Simulation summary

Compound	Symmetry	Functional	Result
Y$_6$P$_5$F	No. 12	r²SCAN	elastic modulus c$_{46}$ 9.6 GPa
RbAu$_2$Pb$_2$ intermetallic	No. 12	r²SCAN	Re ε$_r$ at 633 nm wavelength 1.0; ε″(633 nm) 17
titanium(IV) iodate	No. 2	r²SCAN	elastic modulus c$_{11}$ 80.9 GPa; elastic modulus c$_{12}$ 24.8 GPa; elastic modulus c$_{13}$ 18.7 GPa; elastic modulus c$_{22}$ 36.5 GPa; elastic modulus c$_{23}$ 13.0 GPa; elastic modulus c$_{33}$ 47.0 GPa
BaMg$_2$Ir$_2$ intermetallic	No. 139	r²SCAN	ε$_2$ at 0.5 eV excluding the intraband (Drude) term 40; ε$_2$ at 0.75 eV excluding the intraband (Drude) term 35; ε$_2$ at 1 eV excluding the intraband (Drude) term 27; ε$_2$ at 1.25 eV excluding the intraband (Drude) term 19; ε$_2$ at 1.5 eV excluding the intraband (Drude) term 17; ε$_2$ at 2 eV excluding the intraband (Drude) term 24